Simulation summary

Crystal & Theory & Remark & Result \\
\hline
a-Si$_{0.6}$Mg$_{0.4}$O$_{0.625}$N$_{0.65}$ & r2SCAN+rVV10 & a learned potential made the glass; this method failed its lab check; its conductivities tend to be low & Allen–Feldman thermal conductivity κ$_{AF}$ at T = 600 K 1.50 W m-1 K-1 \\
a-Ge$_{6}$Te$_{83}$Se$_{11}$ & r2SCAN+rVV10 & a learned potential made the glass; this method failed its lab check; its conductivities tend to be low & Allen–Feldman thermal conductivity κ$_{AF}$ at T = 600 K 0.140 W m-1 K-1 \\
amorphous Si35Al28B20Mg17 oxide & r2SCAN+rVV10 & a learned potential made the glass; this method failed its lab check; its conductivities tend to be low & Allen–Feldman thermal conductivity κ$_{AF}$ at T = 100 K 0.436 W m-1 K-1; Allen–Feldman thermal conductivity κ$_{AF}$ at T = 150 K 0.626 W m-1 K-1; Allen–Feldman thermal conductivity κ$_{AF}$ at T = 200 K 0.759 W m-1 K-1; Allen–Feldman thermal conductivity κ$_{AF}$ at T = 250 K 0.854 W m-1 K-1; Allen–Feldman thermal conductivity κ$_{AF}$ at T = 400 K 1.01 W m-1 K-1; Allen–Feldman thermal conductivity κ$_{AF}$ at T = 500 K 1.07 W m-1 K-1 \\
a-Si$_{0.59}$Al$_{0.3}$Zr$_{0.11}$O$_{1.044}$N$_{0.538}$ & r2SCAN+rVV10 & a learned potential made the glass; this method failed its lab check; its conductivities tend to be low & Allen–Feldman thermal conductivity κ$_{AF}$ at T = 100 K 0.444 W m-1 K-1; Allen–Feldman thermal conductivity κ$_{AF}$ at T = 150 K 0.671 W m-1 K-1; Allen–Feldman thermal conductivity κ$_{AF}$ at T = 200 K 0.840 W m-1 K-1; Allen–Feldman thermal conductivity κ$_{AF}$ at T = 250 K 0.966 W m-1 K-1; Allen–Feldman thermal conductivity κ$_{AF}$ at T = 400 K 1.19 W m-1 K-1; Allen–Feldman thermal conductivity κ$_{AF}$ at T = 500 K 1.26 W m-1 K-1 \\
amorphous 52ZrO$_{2}$-35HfO$_{2}$-13Ta$_{2}$O$_{5}$ (mol%) & r2SCAN+rVV10 & a learned potential made the glass; this method failed its lab check; its conductivities tend to be low & Allen–Feldman thermal conductivity κ$_{AF}$ at T = 100 K 0.424 W m-1 K-1; Allen–Feldman thermal conductivity κ$_{AF}$ at T = 150 K 0.595 W m-1 K-1; Allen–Feldman thermal conductivity κ$_{AF}$ at T = 200 K 0.724 W m-1 K-1; Allen–Feldman thermal conductivity κ$_{AF}$ at T = 250 K 0.817 W m-1 K-1; Allen–Feldman thermal conductivity κ$_{AF}$ at T = 400 K 0.969 W m-1 K-1; Allen–Feldman thermal conductivity κ$_{AF}$ at T = 500 K 1.02 W m-1 K-1 \\
a-Ag$_{15}$Se$_{60}$Te$_{25}$ & r2SCAN+rVV10 & a learned potential made the glass; this method failed its lab check; its conductivities tend to be low & Allen–Feldman thermal conductivity κ$_{AF}$ at T = 600 K 0.163 W m-1 K-1 \\
a-As$_{38}$Ge$_{32}$Te$_{30}$ & r2SCAN+rVV10 & a learned potential made the glass; this method failed its lab check; its conductivities tend to be low & Allen–Feldman thermal conductivity κ$_{AF}$ at T = 100 K 0.149 W m-1 K-1; Allen–Feldman thermal conductivity κ$_{AF}$ at T = 150 K 0.158 W m-1 K-1; Allen–Feldman thermal conductivity κ$_{AF}$ at T = 200 K 0.162 W m-1 K-1; Allen–Feldman thermal conductivity κ$_{AF}$ at T = 250 K 0.164 W m-1 K-1; Allen–Feldman thermal conductivity κ$_{AF}$ at T = 400 K 0.166 W m-1 K-1; Allen–Feldman thermal conductivity κ$_{AF}$ at T = 500 K 0.166 W m-1 K-1 \\
amorphous As32Se68 & r2SCAN+rVV10 & a learned potential made the glass; this method failed its lab check; its conductivities tend to be low & Allen–Feldman thermal conductivity κ$_{AF}$ at T = 100 K 0.135 W m-1 K-1; Allen–Feldman thermal conductivity κ$_{AF}$ at T = 150 K 0.143 W m-1 K-1; Allen–Feldman thermal conductivity κ$_{AF}$ at T = 200 K 0.147 W m-1 K-1; Allen–Feldman thermal conductivity κ$_{AF}$ at T = 250 K 0.148 W m-1 K-1; Allen–Feldman thermal conductivity κ$_{AF}$ at T = 400 K 0.151 W m-1 K-1; Allen–Feldman thermal conductivity κ$_{AF}$ at T = 500 K 0.151 W m-1 K-1 \\